LDA gives K2Mn2O3 (P21/c) ((100)-plane biaxial strain: -0.75%) a largest local magnetic moment (spin contribution) of 4.705 μB.

PET-MAD-S 1.6 (machine-learned potential) gives C4Si3W (P3m1) (remark: doubtful: the cell is unstable against strain in DFT) a bulk modulus of 223 GPa.

When unstrained Cu (Fm-3m) is measured, the band gap is 0 eV (a metal, no gap). PBE predicts that hcp Cu ((0001)-plane biaxial strain: +1.6%) has a computed band gap of 0.00 eV.

PBEsol predicts that PtZnSeTe (P4/mmm) (+2.4% uniaxial strain along [110]) has an average DOS within approximately ±0.2 eV of the Fermi level of 0.343 states/eV per atom, an avg. Fermi velocity v_F of 9.580 10⁵ m/s, an E(ε) − E(0) of 6.216 meV atom⁻¹ and an axial stress under uniaxial loading (tensile positive) of 4.114 GPa.